DFT results

formula  system  functional  remark  Ni 2p3/2 binding energy (referenced to the Fermi level, calibrated to one measured line) [eV]  Ni 2p3/2 binding energy shift relative to the substrate peak [eV]
bare NiAl(110)  surface Ni atom (bonded to 6 Al and 3 Ni, and to C of the adsorbate; 0.1 Å below the adsorbate-free surface's top heavy atom) beside intact adsorbed HCHO, coverage 1.08 per nm²  RPBE ΔSCF on r2SCAN+rVV10 geometries  its lab check passed, but had no case like this  853.01  0.14